[PBE0-D3(BJ)/SMD//B3LYP-D4 with no outer waters and a literature proton hydration energy] the aqueous half-reaction [Cu(H3SiO4)2(H2O)4] + e⁻ ⇌ [Cu(H3SiO4)2]⁻ + 4 H2O, ligand, in any protonation state: silicate (remark: the same calculation in ωB97M-V/SMD missed its lab check; the method's mean absolute error on like measurements is 0.38 V): standard-state reduction potential referenced to SHE = 0.49 V
[PBE0-D3(BJ)/SMD//B3LYP-D4 with 12 explicit outer waters] the aqueous half-reaction [WOF5(OH)]²⁻ + H⁺ + e⁻ ⇌ [WOF5]²⁻ + H2O (remark: the method's mean absolute error on like measurements is 0.19 V): standard-state reduction potential referenced to SHE = 0.42 V
[PBE0-D3(BJ)/SMD//B3LYP-D4 with no outer waters] cathodic half-reaction [VO2F(OH)]⁻ + H2O + H⁺ + e⁻ → [VOF(OH)2(H2O)]⁻ in aqueous medium (remark: the same calculation in ωB97M-V/SMD missed its lab check; the method's mean absolute error on like measurements is 0.38 V): standard-state reduction potential referenced to SHE = 0.24 V
[ωB97M-V/SMD//B3LYP-D4 with no outer waters] one-electron, one-H⁺ reduction of [VOF2(H2O)3] to [VF2(OH)(H2O)3] in aqueous solution (remark: this method missed its lab check; the method's mean absolute error on like measurements is 0.49 V): standard-state reduction potential referenced to SHE = 0.54 V
[LC-ωPBE-D3(BJ)/SMD//B3LYP-D4 with no outer waters] the aqueous half-reaction [AsO2(HPO4)(OH)]²⁻ + 2 H⁺ + 2 e⁻ ⇌ [As(PO4)(OH)2]²⁻ + H2O, ligand, in any protonation state: phosphate (remark: the same calculation in ωB97M-V/SMD missed its lab check; the method's mean absolute error on like measurements is 0.44 V): standard-state reduction potential referenced to SHE = 0.44 V
[ωB97M-V/SMD//B3LYP-D4 with 12 explicit outer waters] 2-electron reduction of aqueous [Sn(C6H4O2)(OH)4]²⁻, with uptake of 2 H⁺, to [Sn(C6H4O2)(OH)2]²⁻ and 2 H2O, ligand, in any protonation state: catecholate (remark: the method's mean absolute error on like measurements is 0.19 V): standard-state reduction potential referenced to SHE = -0.23 V